formula & space group & method & result \\
\hline
Li4PtAg & P-3m1 & DFT (r2SCAN) & phonon-limited electrical resistivity at 300 K in the lowest-resistivity direction 7.73 micro-ohm cm \\
tetragonal MgZr$_2$N$_3$ & No. 139 & DFT-PBEsol & phonon-limited electrical resistivity at 300 K in the lowest-resistivity direction 15.80 micro-ohm cm; ratio of the resistivity along the least conductive direction to that along the most conductive 1.58; ρ(300 K) for 8 nm × 8 nm wire 28.7 micro-ohm cm \\
orthorhombic CaZn$_2$ & No. 74 & DFT (r2SCAN) & phonon-limited electrical resistivity at 300 K in the lowest-resistivity direction 18.07 micro-ohm cm; ratio of the resistivity along the least conductive direction to that along the most conductive 1.42; electrical resistivity due to phonon scattering at 77 K, calculated with Ziman's formula and the r2SCAN functional 3.88 micro-ohm cm; r2SCAN relative temperature coefficient of the electron-phonon resistivity, d(ln ρ)/dT, at 300 K 0.352 % per K; r2SCAN Drude scattering time τ at 300 K 10.6 fs; intraband plasma energy at the r2SCAN level 4.67 eV \\
tetragonal NbSiAs & No. 129 & DFT-PBEsol & phonon-limited electrical resistivity at 300 K in the lowest-resistivity direction 35.07 micro-ohm cm; ratio of the resistivity along the least conductive direction to that along the most conductive 1.38; resistivity due to phonon scattering at 77 K, calculated with Ziman's formula 4.94 micro-ohm cm; temperature coefficient of the phonon-limited resistivity at 300 K 0.38 % per K; τ$_{Drude}$(300 K) 27.8 fs; Drude plasma frequency ω$_p$ from PBEsol 2.13 eV \\
tetragonal CaGaN & No. 129 & DFT-PBEsol & phonon-limited electrical resistivity at 300 K in the lowest-resistivity direction 9.71 micro-ohm cm; ratio of the resistivity along the least conductive direction to that along the most conductive 6.41; resistivity due to phonon scattering at 77 K, calculated with Ziman's formula 2.14 micro-ohm cm; temperature coefficient of the phonon-limited resistivity at 300 K 0.38 % per K; τ$_{Drude}$(300 K) 20.8 fs; Drude plasma frequency ω$_p$ from PBEsol 4.18 eV \\
CsZn2Sb2 & I4/mmm & DFT (r2SCAN) & phonon-limited electrical resistivity at 300 K in the lowest-resistivity direction 25.46 micro-ohm cm; ratio of the resistivity along the least conductive direction to that along the most conductive 97.67; electrical resistivity due to phonon scattering at 77 K, calculated with Ziman's formula and the r2SCAN functional 8.59 micro-ohm cm; r2SCAN relative temperature coefficient of the electron-phonon resistivity, d(ln ρ)/dT, at 300 K 0.34 % per K; r2SCAN Drude scattering time τ at 300 K 8.7 fs; intraband plasma energy at the r2SCAN level 3.84 eV \\
tetragonal LiAl$_3$ & No. 123 & DFT (r2SCAN) & phonon-limited electrical resistivity at 300 K in the lowest-resistivity direction 5.25 micro-ohm cm; ratio of the resistivity along the least conductive direction to that along the most conductive 2.91; electrical resistivity due to phonon scattering at 77 K, calculated with Ziman's formula and the r2SCAN functional 0.66 micro-ohm cm; r2SCAN relative temperature coefficient of the electron-phonon resistivity, d(ln ρ)/dT, at 300 K 0.397 % per K; r2SCAN Drude scattering time τ at 300 K 11.3 fs; intraband plasma energy at the r2SCAN level 8.01 eV \\
orthorhombic NiPdZn$_2$ & No. 47 & DFT (r2SCAN) & phonon-limited electrical resistivity at 300 K in the lowest-resistivity direction 2.94 micro-ohm cm \\